{"compound": "tetragonal Ag₈PdZnAl₂", "space_group": "P4mm", "system": "middle pair", "method": "LDA", "DOS near EF (about ±0.4 eV) [states/eV per atom]": 0.294}
{"compound": "trigonal Co₄NiCu", "space_group": "P3m1", "method": "HISS", "remark": "doubtful: the run may have ended in a false, metastable or unconverged electronic or spin state", "DOS near EF (about ±0.4 eV) [states/eV per atom]": 0.234, "spin polarisation in the vicinity of the Fermi level [%]": -6.52, "maximum local spin moment [Bohr magnetons]": 2.174}
{"compound": "rhombohedral TaWS₄", "space_group": "R3m", "method": "LDA", "DOS near EF (about ±0.4 eV) [states/eV per atom]": 0.345}
{"compound": "tetragonal ordered Mg₀.₅Zn₁.₅LaIn₂", "space_group": "P4̄m2", "method": "HSE06", "DOS near EF (about ±0.4 eV) [states/eV per atom]": 0.283}
{"compound": "Ta2Se", "space_group": "P4/nmm", "system": "Re substituting for Ta (14-fold site), 1 in 16", "method": "rev-vdW-DF2", "DOS near EF (about ±0.4 eV) [states/eV per atom]": 0.626}
{"compound": "cubic MgRuNiGa", "space_group": "F4̄3m", "system": "neutral Ni vacancy, 32-atom cell", "method": "PBEsol", "DOS near EF (about ±0.4 eV) [states/eV per atom]": 0.508}
{"compound": "monoclinic Ta₉VMo₆", "space_group": "Cm", "system": "close pair", "method": "LDA", "DOS near EF (about ±0.4 eV) [states/eV per atom]": 0.921}
{"compound": "cubic MgZrPdCu", "space_group": "F4̄3m", "system": "neutral Mg antisite on the Pd site, 32-atom cell", "method": "HSE03", "DOS near EF (about ±0.4 eV) [states/eV per atom]": 0.564}
{"compound": "tetragonal TaMoRu₅Co", "space_group": "I4mm", "method": "BEEF-vdW", "DOS near EF (about ±0.4 eV) [states/eV per atom]": 1.049}
{"compound": "tetragonal Hf₁₂ZrAl₃", "space_group": "P4/mmm", "method": "AM05", "DOS near EF (about ±0.4 eV) [states/eV per atom]": 1.019}
{"compound": "Au6In5Bi", "space_group": "R32", "method": "vdW-DF-cx", "DOS near EF (about ±0.4 eV) [states/eV per atom]": 0.375}
{"compound": "tetragonal Y₂IrIn", "space_group": "P4/mmm", "method": "HSE06", "DOS near EF (about ±0.4 eV) [states/eV per atom]": 0.447}
{"compound": "triclinic Fe₂NiP", "space_group": "P1", "system": "Mo atom occupying a Fe lattice site (next to 7 Fe, 3 Ni and 4 P), 1 in 16", "method": "vdW-DF2", "DOS near EF (about ±0.4 eV) [states/eV per atom]": 0.846, "spin polarisation in the vicinity of the Fermi level [%]": -20.98, "net magnetic moment of the simulation cell (spin only) [Bohr magnetons]": 28.11, "maximum local spin moment [Bohr magnetons]": 2.237}
{"compound": "ZrRuCoGa", "space_group": "F-43m", "system": "neutral Zr-on-Ga antisite, 32-atom cell", "method": "PBEsol", "DOS near EF (about ±0.4 eV) [states/eV per atom]": 0.394}
{"compound": "hcp Co", "space_group": "P63/mmc", "system": "Zr substituting for Co, 1 in 36", "method": "TM", "DOS near EF (about ±0.4 eV) [states/eV per atom]": 0.949, "spin polarisation in the vicinity of the Fermi level [%]": -64.11, "maximum local spin moment [Bohr magnetons]": 1.719}
{"compound": "ZrNi8Zn3", "space_group": "P3m1", "system": "neutral Zn vacancy (next to 12 Ni and 4 Zn), 36-atom cell", "method": "r2SCAN", "DOS near EF (about ±0.4 eV) [states/eV per atom]": 1.024}